Computed values

With r2SCAN+rVV10, we obtain for PbSe$_{4}$ (P2$_{1}$2$_{1}$2$_{1}$) a shear modulus of 11 GPa and a modulus of elasticity of 28 GPa. With isotropic Eliashberg theory in r2SCAN, we obtain for ordered BaAlGe$_{0.75}$Si$_{0.25}$ (P6$_{3}$/mmc) an isotropic Eliashberg T$_{c}$ of 5.6 K. Calculations on BaSrPbSi$_{3}$O$_{9}$ (P-1) with r2SCAN yield an average volume per atom of 15 Å^3/atom. Calculations on Sc$_{4}$P$_{3}$S (Pm-3m) with r2SCAN yield a net spin moment of 0.0 μB per atom. With r2SCAN+U, we obtain for calcium metavanadate (C2/m) a calculated smallest direct gap of 3.07 eV. Calculations on ordered Sn$_{0.25}$Ge$_{0.75}$B$_{3}$ (Imm2) with r2SCAN yield a calculated band-gap energy of 1.4 eV. With r2SCAN, we obtain for ZnSb2O4 (P42/mbc) (temperature: 900, carriers: holes, doping: 19) an AMSET-calculated p-type mobility at 900 K along the axis with the second-highest mobility of 0.0 cm² V⁻¹ s⁻¹, a polar optical phonon (POP) fraction of intrinsic hole scattering at 900 K of 96 %, an inverse hole lifetime due to polar phonons in the impurity-free crystal at 900 K of 902.5 per ps, a μ$_{h}$ (p = 10¹⁹ cm⁻³, 900 K, AMSET) of 1 cm² V⁻¹ s⁻¹, a p-type conductivity at p = 10¹⁹ cm⁻³ and 900 K (AMSET) of 1 S/cm and an AMSET best-axis power factor S²σ at optimal hole doping at 900 K of 5.8 μW/(cm K²). With r2SCAN, we obtain for the (110) surface plane of TiNiPd$_{2}$ (Cmcm) (without spin polarization) a γ$_{surf}$ of 2.1 J/m². With BEEF-vdW, we obtain for La2BiAl3O9 (P-3c1) a net spin moment of 0.0 μB per atom. Calculations on the (113) surface plane of Cs$_{6}$AuCd (Amm2) with r2SCAN+rVV10 yield a γ$_{surf}$ of 0.1 J/m². With r2SCAN, we obtain for ZnBe$_{4}$Te$_{5}$ (R3m) a net spin moment of 0.0 μB per atom. With r2SCAN, we obtain for Ca$_{6}$Sn$_{2}$NF (Fm-3m) a formation energy per atom of -1.4 eV atom⁻¹. Calculations on the (010) surface plane of AgGeSbSe$_{3}$ (Cc) with r2SCAN yield a γ$_{surf}$ of 0.2 J/m². Calculations on ScIn3Ti2Se10 (C2/m) with r2SCAN+rVV10 yield a compression modulus of 41 GPa. Calculations on Be$_{3}$GePN$_{5}$ (P1) (temperature: 300) with Boltzmann equation in PET-MAD, on a structure that the potential relaxed and DFT didn't yield a relative coherence contribution to the lattice thermal conductivity at 300 K (BTE, machine-learned potential) of 0.17 %, a relative contribution of four-phonon processes to the scattering of heat-carrying modes at 300 K, from the Boltzmann transport equation with a machine-learned potential of 1.4 %, a phonon mean free path at 50% cumulative lattice thermal conductivity at 300 K (BTE, machine-learning potential) of 194.6 nm, a MLIP lattice thermal conductivity in the a direction at 300 K from the phonon BTE of 67.79 W m-1 K-1, a κ$_{lat}$ along the b axis at 300 K from the phonon Boltzmann equation with a machine-learned potential of 59.51 W m-1 K-1 and a lattice thermal conductivity along the c axis at 300 K (BTE, MLIP) of 63.63 W m-1 K-1. Calculations on Cs$_{2}$ZnSnTe$_{4}$ (C2/c) with HSE06 yield a calculated smallest direct gap of 1.33 eV and a calculated band gap in the presence of spin-orbit coupling of 1.17 eV. Calculations on Li$_{2}$BaY$_{4}$Te$_{6}$ (R3m) with r2SCAN yield a shear modulus of 22 GPa and a modulus of elasticity of 56 GPa. With AMSET without the carriers' screening of phonons (r2SCAN's bands fitted to HSE06's, with spin-orbit coupling), we obtain for ordered Hg$_{0.5}$Zn$_{0.5}$Te (I-42d) a hole mobility at 600 K (AMSET) of 28 cm² V⁻¹ s⁻¹, an AMSET power factor S²σ at optimal hole doping at 600 K of 12.1 μW/(cm K²), a thermoelectric power from AMSET for 10¹⁹ holes/cm³ at 600 K of 355 μV K⁻¹, a maximum p-type thermoelectric figure of merit at 600 K (assumed κ$_{L}$) of 0.50, an AMSET-calculated p-type mobility at 600 K along the axis with the second-highest mobility of 27 cm² V⁻¹ s⁻¹ and an inverse hole lifetime due to polar phonons in the impurity-free crystal at 600 K of 118.5 per ps. Calculations on Er$_{10}$Pb$_{4}$C$_{3}$ (I4/mmm) with r2SCAN yield a width of the energy window where the principal components of Re ε differ in sign of 0.00 eV, a C* (CIE L*C*h) of 4, a L* colour parameter of 74, a colour coordinate a* of -1, a b* of 4 and a lowest principal plasma energy of 1.13 eV. Calculations on hafnium oxysulfide (P4/nmm) with HSE06 yield a calculated band-gap energy of 2.0 eV. Calculations on TiMoRuTe (P4/nmm) with r2SCAN yield a net spin moment of 0.0 μB per atom. Calculations on the (111) surface plane of Li$_{10}$Au$_{3}$Zn$_{4}$GaAl$_{2}$As$_{10}$ (C2) with r2SCAN yield a γ$_{surf}$ of 0.5 J/m². Calculations on SrLa$_{2}$O$_{2}$(O$_{2}$)$_{2}$ (C2/m) with HSE06 yield a calculated smallest direct gap of 5.16 eV. Calculations on (OF$_{2}$)(PF$_{5}$) (Pm) with r2SCAN+rVV10 yield a formation energy per atom of -1.9 eV atom⁻¹. Calculations on Sr$_{2}$TiO$_{3}$ (Immm) with r2SCAN yield a ρ$_{calc}$ of 4.91 g/cm³, an E$_{compound}$ − E$_{competing}$ phases of 23 meV atom⁻¹, a cohesive energy of 5.73 eV atom⁻¹ and a N(E$_{F}$) of 0.13 per eV per atom. Calculations on Mn$_{3}$Fe$_{3}$Si$_{2}$ (R3m) with r2SCAN yield a ρ$_{calc}$ of 6.77 g/cm³, an E$_{compound}$ − E$_{competing}$ phases of 73 meV atom⁻¹, a cohesive energy of 4.32 eV atom⁻¹ and a N(E$_{F}$) of 0.50 per eV per atom. With Boltzmann equation in r2SCAN, we obtain for Zn2Sb3As (P41) (temperature: 300) a Tr(κ$_{L}$)/3 at 300 K from DFT (r2SCAN) and the Boltzmann transport equation of 5.71 W m-1 K-1, a r2SCAN BTE phonon thermal conductivity κ$_{ph}$ in the direction of poorest heat conduction at 300 K of 4.75 W m-1 K-1, a κ$_{L}$,max/κ$_{L}$,min at 300 K (r2SCAN, BTE) of 1.30, an average phonon linewidth-to-frequency ratio at 300 K from the Boltzmann transport equation with r2SCAN of 0.96 % and a r2SCAN BTE coherent share of κ$_{lat}$ at 300 K of 1.59 %. Calculations on ZrBeB (P6$_{3}$/mmc) (spin-orbit: if heavy) with phonons alone in r2SCAN, at 300 K yield a resistivity due to electron-phonon scattering at 300 K of 14.14 μΩ-cm and an electronic mean free path ℓ at T = 300 K from r²SCAN, with any spin–orbit coupling correction included of 7.5 nm. Calculations on Cd$_{3}$P$_{2}$O$_{8}$ (P2$_{1}$/c) (temperature: 300) with Boltzmann equation in PET-MAD, on a structure that the potential relaxed and DFT didn't yield a relative coherence contribution to the lattice thermal conductivity at 300 K (BTE, machine-learned potential) of 55.63 %, a relative contribution of four-phonon processes to the scattering of heat-carrying modes at 300 K, from the Boltzmann transport equation with a machine-learned potential of 20.4 %, a phonon mean free path at 50% cumulative lattice thermal conductivity at 300 K (BTE, machine-learning potential) of 2.4 nm, a MLIP lattice thermal conductivity in the a direction at 300 K from the phonon BTE of 0.73 W m-1 K-1, a κ$_{lat}$ along the b axis at 300 K from the phonon Boltzmann equation with a machine-learned potential of 0.76 W m-1 K-1 and a lattice thermal conductivity along the c axis at 300 K (BTE, MLIP) of 1.00 W m-1 K-1. Calculations on V2CH (P3m1) with r2SCAN yield a bulk resistivity at room temperature of 12 μΩ-cm. Calculations on ZnAu$_{2}$GeS$_{4}$ (P-4) with HSE06 yield a calculated smallest direct gap of 3.50 eV. Calculations on Ru$_{3}$OsSi$_{4}$ (R3) with r2SCAN yield a calculated smallest direct gap of 0.43 eV.